Calculated properties

Hf2Si2O5N2 with an amorphous structure, reaction Si-O + HBr → Si-Br + H-O of one molecule with one Si-O bond, at one 1.6 Å bond picked for a low transition state and for a low product, with the attacked Si bonded to 3 O and 1 N, and the leaving O to 1 Si and 1 Hf at an angle of 137° to the bond
functional: transition-state theory on r2SCAN+rVV10
remark: not checked against measurements; a learned potential made the glass; other bonds change too; the search is unsure in glasses with a metal; the highest of 2 saddles; includes the molecule's move from another atom, where it may react more easily; rough, as the saddle's unstable mode wasn't resolved; the attacked bond doesn't fully break; no tunnelling or back reaction
decadic logarithm of the rate coefficient in s⁻¹ for a molecule in the site neighbouring the bond at 400 °C: 8.9
decadic logarithm of the rate coefficient in s⁻¹ for a molecule in the site neighbouring the bond at 900 °C: 10.3

Nb2O5 with an amorphous structure, reaction Nb-O + H2 → Nb-H + H-O of one molecule with one Nb-O bond, single site chosen for a low-energy TS and product: bond length 1.88 Å, Nb under attack bound to 5 O, departing O bound to 2 Nb with a bond angle of 99°
functional: transition-state theory on r2SCAN+rVV10
remark: not checked against measurements; a learned potential made the glass; may be several orders of magnitude too high; the search is unsure in glasses with a metal; reducing the cations instead may be far more favourable; the attacked bond doesn't fully break; no tunnelling or back reaction
decadic logarithm of the rate coefficient in s⁻¹ for a molecule in the site neighbouring the bond at 25 °C: 5.8
log10 per-bond rate (s⁻¹, equilibrated with 1 bar of gas, 25 °C): -10.9